Simulation summary

At the rev-vdW-DF2 level, an adlayer of C6H6 on Si/Ti-terminated C54-TiSi2(131) (axes a < b < c) (1.84 nm² cell) shows a work function (2.2 per nm²) of 3.33 eV, a mean Bader charge per adsorbate (2.2 per nm²) of -0.23 e, a work function (2.7 per nm²) of 3.16 eV and a mean Bader charge per adsorbate (2.7 per nm²) of -0.19 e.
At the rev-vdW-DF2 level, O/Pt(111) adlayer system with atomic O (periodic surface cell of 1.29 square nanometres) (remark: the surface itself rearranges; at best metastable in rev-vdW-DF2) shows a work function (11.7 per nm²) of 6.69 eV and a mean Bader charge per adsorbate (11.7 per nm²) of -0.66 e.
According to r2SCAN+rVV10, pseudomorphic Os on clean TiN(100) (2-layer film) has a work function of 5.23 eV, a shortest distance from the first layer to substrate N of 2.04 Å, a Bader charge per atom of the first layer of -0.05 e, a magnitude of the top layer's Hirshfeld spin moment per atom of 0.85 μB and a top layer's d-band centre relative to the Fermi level of -1.53 eV.
At the r2SCAN+rVV10 level, pseudomorphic Ru/Cu(110) (2-layer film) shows a work function of 4.92 eV, a shortest distance from the first layer to substrate Cu of 2.63 Å, a Bader charge per atom of the first layer of -0.03 e, a magnitude of the top layer's Hirshfeld spin moment per atom of 0.00 μB and a top layer's d-band centre relative to the Fermi level of -1.59 eV.
At the PBEsol on rescaled r2SCAN geometries level, a free-standing 1.83 nm thick (111) film of W (space group Im-3m) (20 atomic layers) (remark: this method missed its lab check on elements' work functions) shows a work function of 4.25 eV.
According to r²SCAN, a freestanding 1.1-nm-thick (100)-oriented thin film of cobalt monosilicide (space group #198) (thickness 20 atomic layers, each face terminated by Co and Si and cut 0.87 Å above the subsurface Co/Si layer, ordered O adatoms on the top face only, areal density 5.2 nm⁻²) (remark: this method missed its lab check on elements' work functions; magnetic here, unlike the bulk, perhaps spuriously) has a work function (mean of the top and bottom faces) of 4.83 eV.
According to r2SCAN+rVV10, one Mo atom on free-standing graphene with a divacancy whose 4 rim atoms are alternately substituted by N and O (adatom binding site, substrate supercell of 70 atoms) has a work function (on the atom's side) of 3.60 eV.
According to r2SCAN+rVV10, one In atom on free-standing graphene with a single C vacancy (where it lands, in a periodic sheet of 71 atoms) has a work function (on the atom's side) of 4.26 eV.
At the rev-vdW-DF2 level, C2H5 adsorbed on Ru(10-11) (periodic surface cell of 0.93 square nanometres) shows a work function (1.1 per nm²) of 4.66 eV, a mean Bader charge per adsorbate (1.1 per nm²) of -0.26 e, a work function (2.2 per nm²) of 4.04 eV, a mean Bader charge per adsorbate (2.2 per nm²) of -0.28 e, a work function (3.2 per nm²) of 3.81 eV and a mean Bader charge per adsorbate (3.2 per nm²) of -0.31 e.
At the rev-vdW-DF2 level, an adlayer of CHC on Ir(211) (1.09 nm² cell) shows a work function (8.2 per nm²) of 3.76 eV, a mean Bader charge per adsorbate (8.2 per nm²) of -0.48 e, a work function (9.1 per nm²) of 3.76 eV and a mean Bader charge per adsorbate (9.1 per nm²) of -0.43 e.
According to rev-vdW-DF2, an adsorbed layer of (CH3)3CN on Al-terminated Al3Ta(110) (periodic surface cell of 1.4 square nanometres) has a work function (2.9 per nm²) of 3.10 eV, a work function (3.6 per nm²) of 2.98 eV, a work function (4.3 per nm²) of 3.02 eV and a mean Bader charge per adsorbate (4.3 per nm²) of -1.54 e.
According to r²SCAN, a freestanding 0.84-nm-thick (001)-oriented thin film of nickel monosilicide (space group #62) (12 atomic layers thick, terminated on each side by Si 0.59 Å above the next Ni plane before relaxation, ordered top-side Cl adsorption at 5.9×10¹⁴ atoms/cm²) (remark: this method missed its lab check on elements' work functions) has a work function (mean of the top and bottom faces) of 4.86 eV.
At the r2SCAN+rVV10 level, 1T-TiS2 monolayer, free-standing, with one top-side S point vacancy and one Ag atom (adsorbed from above, 47-atom sheet supercell) shows a work function (on the atom's side) of 5.46 eV.
According to rev-vdW-DF2, an adlayer of atomic Si on Mo(110) (1.12 nm² cell) has a work function (16.9 per nm²) of 4.85 eV and a mean Bader charge per adsorbate (16.9 per nm²) of -0.11 e.
According to RPBE on rescaled r2SCAN geometries, a freestanding 1.04-nm-thick (100)-oriented thin film of ruthenium aluminide (space group #221) (7-layer slab, Al-terminated on both sides) (remark: this method missed its lab check on elements' work functions) has a work function of 3.14 eV.
According to PBEsol on rescaled r2SCAN geometries, a free-standing 1.05 nm thick (110) film of RhAl (space group Pm-3m) (5 atomic layers, with 8 N atoms/nm² adsorbed in an ordered layer on the top face) (remark: this method missed its lab check on elements' work functions) has a work function (mean of the top and bottom faces) of 5.49 eV.
At the rev-vdW-DF2 level, AlCl-covered Al/Ir-terminated IrAl(110) (periodic surface cell of 1.02 square nanometres) shows a work function (7.8 per nm²) of 5.14 eV, a mean Bader charge per adsorbate (7.8 per nm²) of 1.04 e and a work function (8.8 per nm²) of 4.92 eV.
According to r²SCAN, a freestanding 1.24-nm-thick (111)-oriented thin film of nickel disilicide (space group #225) (12 atomic layers thick, terminated on each side by Si 0.78 Å above the next Ni plane before relaxation, ordered top-side H adsorption at 8×10¹⁴ atoms/cm²) (remark: this method missed its lab check on elements' work functions) has a work function (mean of the top and bottom faces) of 4.65 eV.
According to rev-vdW-DF2, CH3O adsorbed on Cu(111) (periodic surface cell of 0.9 square nanometres) has a work function (8.9 per nm²) of 3.82 eV, a mean Bader charge per adsorbate (8.9 per nm²) of -0.58 e, a work function (10.0 per nm²) of 4.00 eV and a mean Bader charge per adsorbate (10.0 per nm²) of -0.57 e.
At the r2SCAN+rVV10 level, a coherent epitaxial Nb layer on a one-monolayer-thick MoS2 sheet (2-layer film) shows a work function of 4.21 eV, a shortest distance from the first layer to substrate S of 2.50 Å, a Bader charge per atom of the first layer of 0.60 e, a magnitude of the top layer's Hirshfeld spin moment per atom of 0.49 μB and a top layer's d-band centre relative to the Fermi level of 0.85 eV.
According to rev-vdW-DF2, lone Sr atom on a substrate-free pristine 1H-NbS2 single layer (adatom binding site, substrate supercell of 48 atoms) has a work function (on the atom's side) of 4.40 eV.
According to RPBE//r2SCAN+rVV10, S-adsorbed Ni(100) (θ = 4.2 S/nm², initially adsorbate-free surface) (in-plane supercell area: 0.96 nm2) (remark: its electronic state is in doubt; r2SCAN+rVV10 missed its lab check on level shifts) has a work function of 5.05 eV and a change in work function from the unmodified surface of 0.27 eV.
At the rev-vdW-DF2 level, CH3CH(CH2)CH3-covered Al/Ni-terminated NiAl(110) (periodic surface cell of 0.94 square nanometres) (remark: at best metastable in rev-vdW-DF2; a forced packing, past saturation) shows a work function (8.5 per nm²) of 4.02 eV and a mean Bader charge per adsorbate (8.5 per nm²) of -0.60 e.
At the rev-vdW-DF2 level, I/Co(0001) adlayer system with atomic I (periodic surface cell of 0.85 square nanometres) shows a work function (1.2 per nm²) of 4.91 eV, a mean Bader charge per adsorbate (1.2 per nm²) of -0.23 e, a work function (2.4 per nm²) of 4.72 eV, a mean Bader charge per adsorbate (2.4 per nm²) of -0.24 e, a work function (3.5 per nm²) of 4.61 eV and a mean Bader charge per adsorbate (3.5 per nm²) of -0.25 e.
According to PBEsol on rescaled r2SCAN geometries, a freestanding nanowire (growth direction [110], diameter 0.95 nm) of tantalum arsenide (space group #109) (Ta10As10 per period, 20 atoms in total) (remark: this method missed its lab check on elements' work functions; partly reconstructed from the ideal cut; counted from a Fermi level inside its gap) has a work function of 4.39 eV.
At the rev-vdW-DF2//r2SCAN+rVV10 level, initially bare cubic TaN(100), after replacing 10.4 N per nm² by O (in-plane supercell area: 0.77 nm2) (remark: a rebuilt layer, which a real surface needn't reach; the starting surface has a lower form) shows a work function of 5.35 eV and a change in work function from the unmodified surface of 1.83 eV.
According to rev-vdW-DF2, CH2CHCH2/PtSi(011), Si-terminated (axes b < a < c) (periodic surface cell of 1.58 square nanometres) has a work function (6.3 per nm²) of 4.21 eV and a mean Bader charge per adsorbate (6.3 per nm²) of -0.52 e.
According to r2SCAN+rVV10, lone chromium adatom on suspended monolayer graphene with a subnanometre one-ring pore (six C atoms removed) whose 6 edge atoms are each capped by one hydrogen atom (adatom binding site, substrate supercell of 72 atoms) has a work function (on the atom's side) of 4.01 eV.
At the r2SCAN+rVV10 level, pseudomorphic W on Pd(111) (1 monolayer) (remark: the slab's magnetism may be an artefact) shows a work function of 5.75 eV, a shortest distance from the first layer to substrate Pd of 2.68 Å, a Bader charge per atom of the first layer of 0.30 e, a magnitude of the top layer's Hirshfeld spin moment per atom of 0.01 μB and a top layer's d-band centre relative to the Fermi level of -0.01 eV.
According to r2SCAN+rVV10, pseudomorphic Zr/Ti(0001) (2-layer film) (remark: the slab's magnetism may be an artefact) has a work function of 4.51 eV, a shortest distance from the first layer to substrate Ti of 3.04 Å, a magnitude of the top layer's Hirshfeld spin moment per atom of 0.48 μB and a top layer's d-band centre relative to the Fermi level of 1.69 eV.
According to RPBE//r2SCAN+rVV10, initially bare CoSi2(111), ending in a Si-Co-Si trilayer, after adsorbing 12.8 H per nm² (1.10 nm² cell) has a work function of 4.57 eV and a change in work function from the unmodified surface of -0.48 eV.
According to rev-vdW-DF2, SiH3 adlayer on the Si-terminated WSi2(112) surface (tetragonal phase) (periodic surface cell of 1.24 square nanometres) has a work function (2.4 per nm²) of 4.69 eV, a mean Bader charge per adsorbate (2.4 per nm²) of 0.06 e, a work function (3.2 per nm²) of 4.73 eV, a mean Bader charge per adsorbate (3.2 per nm²) of 0.06 e, a work function (4.0 per nm²) of 4.78 eV and a mean Bader charge per adsorbate (4.0 per nm²) of 0.06 e.